Simulation summary

1. CaHfV2O8 (space group I-4m2, tetragonal): r2SCAN shifted to the HSE06 gap onset of direct absorption at 1 per μm 4.46 eV, calculated onset above band gap 0.37 eV, onset of direct absorption at 10 per μm 4.94 eV, direct absorption at 589 nm 0.00 per μm, efficiency of an ideal solar cell 0.5 μm thick by direct absorption 0.0 %